Simulation summary

single-layer SnS2/NbSe2 interface | r2SCAN+rVV10 | unrelaxed work of separation 0.237 J/m² | spacing 3.391 Å | work function of the contact 5.793 eV | change of vacuum level on adding the sheet -0.091 eV
junction between ZnSSe (68.75% Se) and ZnSSe (12.5% Se), (001) orientation, at the in-plane lattice constant of ZnS0.3125Se0.6875 | HSE06 with spin–orbit coupling | electron barrier from the first layer into the second 0.103 eV | hole barrier from the first layer into the second 0.298 eV | computed first layer's gap 2.560 eV | computed second layer's gap 2.962 eV
hexagonal AlN(10-10)/δ-NbN(100) | r2SCAN+rVV10 (remark: this method missed its lab check) | static permittivity of the film's bulk crystal along the normal 7.74 | electronic permittivity of the film's bulk crystal along the normal 4.19
hexagonal MoTe2(0001)/tetragonal SnO2(100) | r2SCAN+rVV10 | work of separation 0.42 J/m² | shortest distance across 3.06 Å | interface dipole -1.17 eV